Sr3Al2Si4 [P-62m] by DFT-r2SCAN => ΔEf -0.43 eV atom⁻¹
cubic Tl2MgCa [Fm-3m] by DFT-r2SCAN => ρ_calc 7.57 g cm⁻³, decomposition energy ΔEd (compound minus competing phases) -26 meV atom⁻¹, E_coh 2.32 eV atom⁻¹, total density of states (TDOS) at EF 0.22 per eV per atom